Simulation summary

Formula  Space group  System  Functional  Total spin magnetic moment of the cell [μ_B]  Largest on-site spin moment [μ_B]
YMoN₃  C2/c  tantalum replacing molybdenum, 1-in-8 replacement  PBEsol  0.926  0.264
BaMg₂As₂O₈  R3̄  tungsten replacing arsenic, 1-in-8 replacement  N12  0.927  0.609
Fr₂TlRhF₆  Fm3̄m  lead replacing thallium, 1-in-4 replacement  PBEsol  1  0.216
ScCuOS  R-3m  Cl substituting for O, 1 in 8  PBEsol  1  0.123